Computed values

HSEsol run on SrCuMnGe2 [C2, No. 5] (remark: not the ground state) finished: density of states N(E) averaged over approximately EF ± 0.4 eV = 0.291 states/eV per atom, near-EF spin polarization = 6.25 %, maximum spin magnetic moment on a single atom = 3.925 μB